DFT results

Compound; Case; Theory; Remark; Result
Mo (110), bare; "tricarbonyl(cycloheptatriene)molybdenum adsorbed on a full inhibitor layer of butylphosphonic acid (bound by BuPO3H2 → PC4H10O3* + ½ H2; 5.9 per nm²), lateral cell area: 1.54 nm²"; transition-state theory on optB88-vdW//r2SCAN+rVV10; "not checked against measurements; with estimated vibrations"; "log10(k_des/s⁻¹) for molecular desorption at 150 °C 11.8; log10(k_des/s⁻¹) for molecular desorption at 250 °C 13.0"
AlN(0001), with NH2 on three in four of the top Al atoms and NH3 on the rest, carrying the product of Mo(CO)6 → Mo(CO)5* + CO; H2 adsorbed, lateral cell area: 1.00 nm²; transition-state theory on rev-vdW-DF2//r2SCAN+rVV10; "not checked against measurements; the polar slab has an unscreened field"; "log10(k_des/s⁻¹) for molecular desorption at 150 °C 11.9; log10(k_des/s⁻¹) for molecular desorption at 250 °C 11.9; log10(k_des/s⁻¹) for molecular desorption at 350 °C 11.9; log10(k_des/s⁻¹) for molecular desorption at 450 °C 11.9"
Co (0001), bare; "MoO2Cl2 adsorbed on a full inhibitor layer of butanethiol (bound by BuSH → C4H9S* + ½ H2; 6.1 per nm²), lateral cell area: 1.47 nm²"; transition-state theory on optB88-vdW//r2SCAN+rVV10; "not checked against measurements; with estimated vibrations"; log10(k_des/s⁻¹) for molecular desorption at 250 °C 12.2
clean (001) surface of C54-TiSi₂; "HfCl4 adsorbed on a full inhibitor layer of butanethiol (bound by BuSH → C4H9S* + H*; 5.1 per nm²), lateral cell area: 1.57 nm²"; transition-state theory on optB88-vdW//r2SCAN+rVV10; "not checked against measurements; the slab has a lower form; with estimated vibrations"; "log10(k_des/s⁻¹) for molecular desorption at 150 °C 11.2; log10(k_des/s⁻¹) for molecular desorption at 250 °C 12.2; log10(k_des/s⁻¹) for molecular desorption at 350 °C 12.9"
NH₂/NH-terminated amorphous Si₃N₄ (4.3 NH₂/nm², 4.3 NH/nm²); "H2 adsorbed on a full inhibitor layer of hexafluoroacetylacetone (enol) (bound by Hhfac + NH2* → C5HO2F6* + NH3; 1.7 per nm²), lateral cell area: 1.16 nm²"; transition-state theory on optB88-vdW//r2SCAN+rVV10; "r2SCAN+rVV10 missed its lab check on layers' densities and losses; one patch of a glass that a learned potential made; the slab has a lower form"; "log10(k_des/s⁻¹) for molecular desorption at 150 °C 12.0; log10(k_des/s⁻¹) for molecular desorption at 250 °C 12.0; log10(k_des/s⁻¹) for molecular desorption at 350 °C 12.0; log10(k_des/s⁻¹) for molecular desorption at 450 °C 12.0"
amorphous Al₂O₃ surface with an OH density of 7.2 nm⁻²; "MoCl5 adsorbed on a full inhibitor layer of butanoic acid (bound by nPrCOOH + OH* → C4H7O2* + H2O; 4.5 per nm²), lateral cell area: 1.11 nm²"; transition-state theory on r2SCAN+rVV10; "not checked against measurements; one patch of a glass that a learned potential made; the slab has a lower form; with estimated vibrations"; log10(k_des/s⁻¹) for molecular desorption at 250 °C 12.5
Si(100)-(2×1):H with one H per dimer atom; SiH2I2 adsorbed, lateral cell area: 1.18 nm²; transition-state theory on ωB97M-V//r2SCAN+rVV10; not checked against measurements; log10(k_des/s⁻¹) for molecular desorption at 150 °C 12.3
bare Cu(111); "(cyclopentadienyl)tris(dimethylamido)hafnium adsorbed on a full inhibitor layer of benzenethiol (bound by PhSH → C6H5S* + ½ H2; 5.4 per nm²), 1.48 nm² cell"; transition-state theory on r2SCAN+rVV10; "not checked against measurements; with estimated vibrations"; log10(k_des/s⁻¹) for molecular desorption at 150 °C 12.7
amorphous SiO2 with 4.1 OH per nm²; "tetrakis(dimethylamido)hafnium adsorbed on a full inhibitor layer of butanoic acid (bound by nPrCOOH + OH* → C4H7O2* + H2O; 3.4 per nm²), less one molecule per cell,, 1.45 nm² cell"; transition-state theory on optB88-vdW//r2SCAN+rVV10; "not checked against measurements; one patch of a glass that a learned potential made; the slab has a lower form; with estimated vibrations"; "log10(k_des/s⁻¹) for molecular desorption at 150 °C 8.4; log10(k_des/s⁻¹) for molecular desorption at 250 °C 11.1; log10(k_des/s⁻¹) for molecular desorption at 350 °C 12.9"
bare (100) face of TiN; "tricarbonyl(cycloheptatriene)molybdenum adsorbed on a full inhibitor layer of butylphosphonic acid (bound by BuPO3H2 → PC4H10O3* + ½ H2; 5.6 per nm²), lateral cell area: 1.78 nm²"; transition-state theory on optB88-vdW//r2SCAN+rVV10; "not checked against measurements; with estimated vibrations"; log10(k_des/s⁻¹) for molecular desorption at 150 °C 12.4
W (110), bare; "Mo(CO)6 adsorbed on a full inhibitor layer of aniline (bound by aniline → C6H6N* + ½ H2; 2.0 per nm²), lateral cell area: 1.48 nm²"; transition-state theory on r2SCAN+rVV10; "not checked against measurements; with estimated vibrations"; log10(k_des/s⁻¹) for molecular desorption at 150 °C 11.8
bare Ru(0001); "tetrakis(ethylmethylamido)hafnium adsorbed on a full inhibitor layer of (dimethylamino)trimethylsilane (bound by SiMe3(NMe2) → SiC5H14N* + ½ H2; 1.9 per nm²), 1.57 nm² cell"; transition-state theory on optB88-vdW//r2SCAN+rVV10; "not checked against measurements; with estimated vibrations"; "log10(k_des/s⁻¹) for molecular desorption at 150 °C 11.3; log10(k_des/s⁻¹) for molecular desorption at 250 °C 13.0"
amorphous InGaZnO₄ surface with an OH density of 6.9 nm⁻²; "HfCl4 adsorbed on a full inhibitor layer of (dimethylamino)trimethylsilane (bound by SiMe3(NMe2) + H* → SiC3H9* + C2H7N; 3.4 per nm²), lateral cell area: 1.16 nm²"; transition-state theory on optB88-vdW//r2SCAN+rVV10; "not checked against measurements; one patch of a glass that a learned potential made; the slab has a lower form; with estimated vibrations"; "log10(k_des/s⁻¹) for molecular desorption at 150 °C 11.9; log10(k_des/s⁻¹) for molecular desorption at 250 °C 12.8"
amorphous HfO₂ surface with an OH density of 6.7 nm⁻²; "(cyclopentadienyl)tris(dimethylamido)hafnium adsorbed on a full inhibitor layer of hexanethiol (bound by HexSH + OH* → C6H13S* + H2O; 4.2 per nm²), lateral cell area: 1.19 nm²"; transition-state theory on r2SCAN+rVV10; "not checked against measurements; one patch of a glass that a learned potential made; with estimated vibrations"; log10(k_des/s⁻¹) for molecular desorption at 150 °C 12.2
4H-SiC(0001) surface with each outermost Si atom capped by a single H; tetrakis(dimethylamido)hafnium adsorbed, lateral cell area: 0.98 nm²; transition-state theory on HSE06-D3(BJ)//r2SCAN+rVV10; "not checked against measurements; on the hexagonally stacked one of this polytype's two terraces"; "log10(k_des/s⁻¹) for molecular desorption at 150 °C 10.8; log10(k_des/s⁻¹) for molecular desorption at 250 °C 12.4"
Si₀.₅Ge₀.₅(100)-(2×1) with the dangling bond of each dimer atom saturated by one H; PH3 adsorbed, lateral cell area: 1.22 nm²; transition-state theory on r2SCAN+rVV10; "not checked against measurements; one random arrangement of the alloy"; log10(k_des/s⁻¹) for molecular desorption at 150 °C 12.8
Cu2O(100) with 5.6 bridging OH per nm² (a model of copper's native oxide); "tetrakis(dimethylamido)hafnium adsorbed on a full inhibitor layer of ethanol (bound by EtOH + OH* → C2H5O* + H2O; 5.6 per nm²), less one molecule per cell,, 1.43 nm² cell"; transition-state theory on r2SCAN+rVV10; "not checked against measurements; with estimated vibrations"; log10(k_des/s⁻¹) for molecular desorption at 150 °C 12.3
hydroxylated m-ZrO₂(1̄11) with 4.5 bridging OH/nm²; "HfCl4 adsorbed on a full inhibitor layer of butylphosphonic acid (bound by BuPO3H2 + OH* → PC4H10O3* + H2O; 4.5 per nm²), less one molecule per cell,, lateral cell area: 1.33 nm²"; transition-state theory on ωB97M-V//r2SCAN+rVV10; "not checked against measurements; a better pose may have been missed; the reference layer relaxed to a lower form; with estimated vibrations"; "log10(k_des/s⁻¹) for molecular desorption at 150 °C 11.6; log10(k_des/s⁻¹) for molecular desorption at 250 °C 12.6"
amorphous Ta₂O₅ surface with an OH density of 4.7 nm⁻²; "tetrakis(dimethylamido)hafnium adsorbed on a full inhibitor layer of (dimethylamino)trimethylsilane (bound by SiMe3(NMe2) + H* → SiC3H9* + C2H7N; 3.9 per nm²), lateral cell area: 1.27 nm²"; transition-state theory on ωB97M-V//r2SCAN+rVV10; "not checked against measurements; one patch of a glass that a learned potential made; the slab has a lower form; with estimated vibrations"; "log10(k_des/s⁻¹) for molecular desorption at 150 °C 10.8; log10(k_des/s⁻¹) for molecular desorption at 250 °C 12.4"